DFT results

Formula, Symmetry, Method, V/N [A^3/atom]
AuHgPd2Sc2, No. 38, r²SCAN, 18
Na2O4RbSb, No. 121, MACE-MPA-0+D3(BJ) (machine-learned potential), 17